Calculated properties

We ran HSE06 on I(Se) in GeAsSe (space group Pnna, #52) and found that its nearest-neighbour I–Ge distance, charge state +1 is 2.62 Å, its off-center distance of the I dopant, charge state +1 is 0.12 Å, its nearest-neighbour I–Ge distance, charge state -1 is 2.54 Å and its off-center distance of the I dopant, charge state -1 is 0.21 Å.